Calculated properties

(001) face of silicon (2×1 structure, rest of the surface covered with H), band of the antisymmetric Si-H stretch of SiH2 bonded to two Si (one mode per cell) at the reacting site after the step Si2H6(g) → Si2H5* + H* (at the two atoms of one dimer (bare Si and bare Si)), cell covering 2.4 square nanometres / rev-vdW-DF2 (remark: the product may have lower forms) / d_avg of the bonds involved in the stretching mode 1.500 Å
α-cristobalite SiO2(101) with 4.9 OCH3 per nm², band of the symmetric C-H stretch of CH3 bonded to O (8 modes per cell), 1.6 nm² cell / rev-vdW-DF2 / d_avg of the bonds involved in the stretching mode 1.104 Å
β-Si3N4(0001) functionalized with NH2 at 6.0/nm² and NH at 6.0/nm², band of the Si-N stretch of NH2 bonded to Si (mixed with the motion of the slab's own bonds; 3 modes per cell) at the reacting site before the step N-H* + Hf(NMe2)4 → N-Hf(NMe2)3* + HNMe2, cell covering 1.5 square nanometres / r2SCAN+rVV10 / d_avg of the bonds involved in the stretching mode 1.728 Å / bond-parallel Cartesian force constant k∥ between the two bonded atoms 20.2 eV/Å² / contrib. of named motion to band 66 %
amorphous HfO2 with 6.7 OH per nm², band of the antisymmetric Hf-O stretch of OH bonded to two Hf (one mode per cell), 1.2 nm² cell / PBEsol (remark: one small patch, and a learned potential made the glass) / d_avg of the bonds involved in the stretching mode 2.066 Å
chlorinated α-Al2O3(0001), with 5.1 terminal Cl and 5.1 bridging OH per nm², band of the antisymmetric Al-O stretch of OH bonded to three Al (mixed with the skeletal bend at OH bonded to three Al; motion of the slab's own bonds; 7 modes per cell), cell covering 1.4 square nanometres / PBEsol / d_avg of the bonds involved in the stretching mode 1.850 Å
otherwise H-terminated Ge(110), band of the Ge-H stretch of GeH bonded to two Ge (one mode per cell) at the reacting site after the step GeH3* → GeH* + H2(g) (at two bonded surface atoms (Ge-GeH3 and Ge-H)), cell covering 1.4 square nanometres / rev-vdW-DF2 (remark: the product may have lower forms) / d_avg of the bonds involved in the stretching mode 1.604 Å
AlN(10-10) surface with each top-layer Al capped by one NH2 and each top-layer N by one H, band of the symmetric N-H stretch of weakly hydrogen-bonded NH2 bonded to Al (6 modes per cell), cell covering 0.9 square nanometres / r2SCAN+rVV10 / d_avg of the bonds involved in the stretching mode 1.016 Å / bond-parallel Cartesian force constant k∥ between the two bonded atoms 40.3 eV/Å² / H···N hydrogen bond distance 2.23 Å